Simulation summary

C-type dysprosium(III) oxide, point defect Au_i by DD-RSH-CAM -> distance between Au and its nearest neighbor O in the +5 charge state 1.99 angstrom, distance between Au and its nearest neighbor O in the +4 charge state 2.01 angstrom, distance between Au and its nearest neighbor O in the +3 charge state 2.01 angstrom, distance between Au and its nearest neighbor O in the +2 charge state 2.19 angstrom, distance between Au and its nearest neighbor O in the +1 charge state 1.99 angstrom, distance between Au and its nearest neighbor O in the -1 charge state 2.40 angstrom
YAG (yttrium aluminum garnet) [Ia-3d], point defect Au_Al, substitutional on Wyckoff letter d (multiplicity 24), surrounded by 4 oxygen atoms averaging 1.77 Å away by r2SCAN -> distance between Au and its nearest neighbor O in the +3 charge state 1.91 angstrom, displacement of Au from the lattice site in charge state +3 0.58 angstrom, distance between Au and its nearest neighbor O in the +2 charge state 1.90 angstrom, displacement of Au from the lattice site in charge state +2 0.65 angstrom, distance between Au and its nearest neighbor O in the +1 charge state 1.92 angstrom, displacement of Au from the lattice site in charge state +1 0.69 angstrom